Calculated properties

## MgSeO4 [I-4]
DFT (PBEsol) results
elastic tensor component C33: 15.75 GPa
elastic tensor component C44: 5.58 GPa
ν_VRH: 0.273
longitudinal sound velocity v_l (polycrystalline): 2.897 km s⁻¹
aggregate shear-wave velocity V_S: 1.619 km s⁻¹
Debye temperature Θ_D from the average sound velocity: 202.2 K

## tetragonal SrNiRuGe2 [I-4m2, no. 119]
DFT (PBEsol) results
elastic tensor component C33: 100.4 GPa
elastic tensor component C44: 67.31 GPa
directionally averaged bare plasma frequency: 3.729 eV
free-carrier plasma energy in the ab plane: 3.411 eV
free-carrier plasma energy in the c direction: 4.294 eV
directionally averaged resistivity–mean free path product: 19.02 10⁻¹⁶ Ω m²

## TaNbSi2C4 [P3m1]
HSE06 hybrid DFT results
elastic tensor component C33: 415.9 GPa
elastic tensor component C44: 58.60 GPa
ν_VRH: 0.295
longitudinal sound velocity v_l (polycrystalline): 7.352 km s⁻¹
aggregate shear-wave velocity V_S: 3.963 km s⁻¹
Debye temperature Θ_D from the average sound velocity: 572.2 K

## tetragonal Al2NP [P-4m2, no. 115]
vdW-DF3-opt2 results
elastic tensor component C33: 145.0 GPa
elastic tensor component C44: 75.89 GPa
ν_VRH: 0.279
empirical-model Hv: 9.680 GPa
longitudinal sound velocity v_l (polycrystalline): 8.702 km s⁻¹
aggregate shear-wave velocity V_S: 4.814 km s⁻¹

## VCo3Ga4 [P4/mmm]
HSE06 hybrid DFT results
elastic tensor component C33: 244.1 GPa
elastic tensor component C44: 128.4 GPa
ν_VRH: 0.284
longitudinal sound velocity v_l (polycrystalline): 6.044 km s⁻¹
aggregate shear-wave velocity V_S: 3.319 km s⁻¹
Debye temperature Θ_D from the average sound velocity: 480.7 K

## tetragonal Mg4La2AlInO2 [I4/mmm, no. 139]
HSE06 hybrid DFT results
elastic tensor component C33: 181.3 GPa
elastic tensor component C44: 52.34 GPa
ν_VRH: 0.223
longitudinal sound velocity v_l (polycrystalline): 5.420 km s⁻¹
aggregate shear-wave velocity V_S: 3.236 km s⁻¹
Debye temperature Θ_D from the average sound velocity: 389.7 K

## LaLuZrGa2 [I-4m2]
DFT (PBEsol) results
elastic tensor component C33: 129.5 GPa
elastic tensor component C44: 40.68 GPa
ν_VRH: 0.293
longitudinal sound velocity v_l (polycrystalline): 3.965 km s⁻¹
aggregate shear-wave velocity V_S: 2.144 km s⁻¹
Debye temperature Θ_D from the average sound velocity: 247.2 K

## rhombohedral Hf2V3Co [R-3m, no. 166]
DFT (PBEsol) results
elastic tensor component C33: 254.2 GPa
elastic tensor component C44: 75.13 GPa
ν_VRH: 0.341
longitudinal sound velocity v_l (polycrystalline): 5.005 km s⁻¹
aggregate shear-wave velocity V_S: 2.457 km s⁻¹
Debye temperature Θ_D from the average sound velocity: 332.5 K

## tetragonal NbAu4 [I4/m, no. 87]
DFT (PBEsol) results
elastic tensor component C33: 216.5 GPa
elastic tensor component C44: 43.13 GPa
ν_VRH: 0.420
longitudinal sound velocity v_l (polycrystalline): 3.672 km s⁻¹
aggregate shear-wave velocity V_S: 1.360 km s⁻¹
Debye temperature Θ_D from the average sound velocity: 179.0 K

## Cs2SiClBr5 [I4mm]
DFT (PBEsol) results
elastic tensor component C33: 17.53 GPa
elastic tensor component C44: 7.63 GPa
ν_VRH: 0.263
longitudinal sound velocity v_l (polycrystalline): 2.143 km s⁻¹
aggregate shear-wave velocity V_S: 1.215 km s⁻¹
Debye temperature Θ_D from the average sound velocity: 126.0 K

## tetragonal NaAlSiO4 [I-4, no. 82]
DFT (PBEsol) results
elastic tensor component C33: 86.33 GPa
elastic tensor component C44: 36.16 GPa
ν_VRH: 0.255
longitudinal sound velocity v_l (polycrystalline): 6.379 km s⁻¹
aggregate shear-wave velocity V_S: 3.660 km s⁻¹
Debye temperature Θ_D from the average sound velocity: 508.9 K
observed: NaAlSiO4 (nepheline, P63): Poisson's ratio = 0.24 (natural mineral, Southeast Tuva)

## tetragonal TiRuAl6 [P4/mmm, no. 123]
HSE06 hybrid DFT results
elastic tensor component C33: 211.2 GPa
elastic tensor component C44: 99.96 GPa
ν_VRH: 0.246
longitudinal sound velocity v_l (polycrystalline): 7.460 km s⁻¹
aggregate shear-wave velocity V_S: 4.328 km s⁻¹
Debye temperature Θ_D from the average sound velocity: 582.1 K